DFT results

cadmium manganese sulfide (CdMnS2) [P3m1] / r2SCAN / net moment: 0.00 μB/atom
Y3GeSe2 [Immm] / r2SCAN / resistivity at 300 K of a square wire 8 nm wide in r2SCAN, with any correction for spin-orbit coupling: 33.0 μΩ cm / Drude lifetime of the electrons at 300 K in r2SCAN, with any correction for spin-orbit coupling: 15.0 fs / phonon-limited resistivity at 77 K by Ziman's formula in r2SCAN, with any correction for spin-orbit coupling: 3.00 μΩ cm / plasma energy in r2SCAN, with any correction for spin-orbit coupling: 4.04 eV / rise of the phonon-limited resistivity with temperature at 300 K in r2SCAN, with any correction for spin-orbit coupling: 0.362 % per K / ratio of the highest to the lowest resistivity by direction: 1.23
Er-Ga compound Er5Ga3 [P6_3/mcm] / r2SCAN+rVV10, from the Fermi surface / mean plasma frequency: 1.74 eV
InAl2BiSb2 [P3m1] / HSE06 (remark: without spin-orbit coupling) / theoretical band gap: 0.44 eV
ordered ZnGa0.5Al0.5 [R3m] / r2SCAN+rVV10 / density: 6.16 g/cm³ / energy above competing phases: 75 meV/atom / cohesive energy: 2.46 eV/atom / states at Fermi level: 0.31 per eV per atom
lithium cadmium tin antimonide (Li6Cd5SnSb4) [I-4], (132) slab / r2SCAN+rVV10 / surface energy: 0.59 J/m2
CuAs2 [Pca21], temperature: 600, bands: hse06, carriers: electrons, doping: 19 / r2SCAN's bands fitted to HSE06's (with spin-orbit coupling) / band gap of the bands used, in HSE06 with spin-orbit coupling: 1.02 eV
Cd3Li2GeTe3Se2S [Cm], (010) slab / r2SCAN+rVV10 / surface energy: 0.27 J/m2
Y4BiTe3 [Pm-3m], wavelength: 633, thickness: 10 / PBEsol / yellowness b*: -4 / chroma C*: 5 / share of sunlight that a flat surface absorbs: 54 % / transmittance of daylight through a film 10 nm thick: 52 % / width of the hyperbolic range of photon energy: 0.00 eV / contrast of the reflectance between polarisations at 633 nm: 0 points
Ra-Pd-Au compound Ra2Pd2Au [Cmmm] / r2SCAN / net moment: 0.00 μB/atom
strontium gold arsenide (Sr2AuAs) [Fm-3m], temperature: 300 / Boltzmann equation in PET-MAD, on a structure that the potential relaxed and DFT didn't / share of the lattice thermal conductivity that is tunnelling between modes at 300 K by the Boltzmann equation in a learned potential: 12.92 % / share of the heat-carrying phonons' scattering that is by four-phonon collisions at 300 K by the Boltzmann equation in a learned potential: 11.9 % / free path beyond which half of the heat is carried at 300 K by the Boltzmann equation in a learned potential: 3.6 nm / lattice thermal conductivity along a at 300 K by the Boltzmann equation in a learned potential: 1.13 W/(m K) / lattice thermal conductivity along b at 300 K by the Boltzmann equation in a learned potential: 1.13 W/(m K) / lattice thermal conductivity along c at 300 K by the Boltzmann equation in a learned potential: 1.13 W/(m K)
Y2S3 [Pbcn] / r2SCAN+rVV10 / theoretical least direct gap: 2.48 eV; vs experiment: Y2S3 (monoclinic, P21/m): band gap 2.58 eV
Li-Sr-Bi compound LiSrBi [Pnma], temperature: 600, bands: hse06, carriers: electrons, doping: 19 / AMSET without the carriers' screening of phonons (r2SCAN's bands fitted to HSE06's, with spin-orbit coupling) / Seebeck coefficient with 10¹⁹ electrons per cm³ at 600 K by AMSET: -381 μV/K / peak power factor with electrons at 600 K by AMSET: 15.6 μW/(cm K²) / peak power factor with electrons at 600 K by AMSET along the best axis: 21.7 μW/(cm K²) / ratio of the best axis's peak power factor with electrons at 600 K by AMSET to the worst axis's at that doping: 2.6 / peak figure of merit with electrons at 600 K for an assumed lattice: 0.58
SrSc4O6 [C2/m] / r2SCAN / width of the clear window above the lowest plasmon: 3.13 eV / width of the hyperbolic range of photon energy: 0.82 eV / chroma C*: 69 / lightness L*: 72 / redness a*: 5 / yellowness b*: 69
Ge2S3 [P6_3/mmc] / r2SCAN, for the best-conducting or the mean polarisation / energy of the lowest plasmon for the best-conducting or the mean polarisation: 1.34 eV
magnesium telluride (MgTe) [Fm-3m], (311) slab / r2SCAN+rVV10 / surface energy: 0.55 J/m2
bismuth gallium oxide (BiGaO3) [Cm] / r2SCAN / volume: 13.0 Å³/atom
TmGeO [P-3m1], (10-12) surface / r2SCAN / surface energy: 1.01 J/m2
Ni2GaAl2 [I4mm] / r2SCAN / resistivity at 300 K of a square wire 8 nm wide in r2SCAN, with any correction for spin-orbit coupling: 22.4 μΩ cm / Drude lifetime of the electrons at 300 K in r2SCAN, with any correction for spin-orbit coupling: 11.8 fs / phonon-limited resistivity at 77 K by Ziman's formula in r2SCAN, with any correction for spin-orbit coupling: 2.23 μΩ cm / plasma energy in r2SCAN, with any correction for spin-orbit coupling: 5.65 eV / rise of the phonon-limited resistivity with temperature at 300 K in r2SCAN, with any correction for spin-orbit coupling: 0.359 % per K / ratio of the highest to the lowest resistivity by direction in r2SCAN, with any correction for spin-orbit coupling: 1.33
Pd6Rb7Se12I [R3m] / HSE06 / theoretical least direct gap: 1.33 eV / density: 4.94 g/cm³ / energy above competing phases: 75 meV/atom
Li3MgS8 [R-3], wavelength: 633, thickness: 10 / r2SCAN / redness a*: -5 / yellowness b*: -19 / chroma C*: 19 / share of sunlight that a flat surface absorbs: 69 % / transmittance of daylight through a film 10 nm thick: 94 % / width of the hyperbolic range of photon energy: 0.00 eV
TiGaAcSrO6 [P2_1/m] / PBE0 / static permittivity: 37.6
zinc aluminum tin antimonide (ZnAl2SnSb4) [P-42m] / HSE06 / theoretical least direct gap: 0.51 eV / theoretical band gap with spin-orbit coupling: 0.14 eV
CuPd3O4 [Fmmm] / r2SCAN+U / theoretical band gap: 0.00 eV